DFT results

r2SCAN with HSE06 band edges run on ordered BeTe0.5Se0.5 (I-42d, tetragonal), point defect Li_Be (remark: further charges may be stable) finished: E(0/1-) - E_VBM = 0.49 eV, E_CBM - E(0/1-) = 2.47 eV